DFT (r2SCAN) run on Cu2SnTi (P4/mmm, no. 123), cell parameters taken from TiCu2Ge finished: bulk resistivity at room temperature = 18.2 μΩ·cm
r2SCAN+rVV10 run on PtTeBr2 (P21/m), on the lattice of PtTeCl2 finished: mean nearest-neighbor separation = 2.571 Å, average distance from the Br site to its first coordination shell = 2.578 Å